Task: estimate the PBEsol result for tetragonal strontium hafnate (I4/mcm) (uniaxially strained by -1.5% along [110]).
Answer: volume 13.3 Å³/atom